When the Mo(acetylacetonate)2 adsorbate on the Mo(110) slab (acac: acetylacetonate) is calculated with rev-vdW-DF2, the net charge of the adsorbed species by Bader analysis is -2.24 e, the Δφ on adsorption at 1.75 nm² per adsorbate is -1.13 eV and the harmonic ν_max of the adsorbate is 3061 cm⁻¹.